{"compound": "amorphous indium zinc oxide with an atomic In:Zn ratio of 1:5", "system": "Zn atom (bonded to 4 O; 3.59 Å from the defect) at interstitial H (charge +1; as a hydroxyl; nearest metals Zn at 2.2 Å, Zn at 2.4 Å, Zn at 2.5 Å, Zn at 2.6 Å and Zn at 3.0 Å)", "method": "HSE06 on r2SCAN geometries", "remark": "such values missed their lab check; a learned potential made the glass; includes a lasting rearrangement of the glass", "⁶⁷Zn NMR quadrupolar coupling parameter C_Q [MHz]": -23.8}
{"compound": "amorphous In-Ga-Zn oxide (In:Ga:Zn = 2:1:3)", "system": "Zn atom (bonded to 4 O; 3.38 Å from the defect) at an O vacancy (charge 0; the missing O was bonded to 1 Ga and 3 Zn; nearest metals Ga at 1.6 Å, Zn at 1.7 Å, Zn at 1.9 Å, Zn at 2.4 Å and Zn at 3.4 Å)", "method": "r2SCAN meta-GGA", "remark": "such values missed their lab check; a learned potential made the glass", "⁶⁷Zn NMR quadrupolar coupling parameter C_Q [MHz]": 14.3, "EFG asymmetry parameter η": 0.69}